## thermal ALD of Ru on Ru(0001) from Ru(MeCp)2, then CH3CH2I, then H2, doses: 10 Pa for 2 s then 100 Pa for 10 s then 100 Pa for 10 s, with 5 s purges
a mean-field microkinetic model on RPBE//rev-vdW-DF2 (worse than guessing on published processes) results
remark: this model missed its lab check; the model has no sink for the precursor's carbon, so any that stays limits growth; no growth of Ru; that may be false, as this functional puts deposition too far uphill
net per-cycle Ru growth at 100 °C: 0.00 atoms/nm²

## thermal ALD of RuSi on Ru/Si-terminated CsCl-type RuSi(110) from RuF5, then SiCl4, then H2, doses: 10 Pa for 2 s then 100 Pa for 10 s then 100 Pa for 10 s, with 5 s purges
a mean-field microkinetic model on RPBE//rev-vdW-DF2 (worse than guessing on published processes) results
remark: this model missed its lab check; saturation is unsure, as dense layers rebuild the surface; no growth of RuSi; that may be false, as this functional puts deposition too far uphill; not yet steady
net per-cycle Ru growth at 100 °C: 0.00 atoms/nm²
net per-cycle Si growth at 100 °C: 0.00 atoms/nm²